DFT results

## YTeF [P63mc]
r2SCAN results
average volume per atom: 24 Å3/atom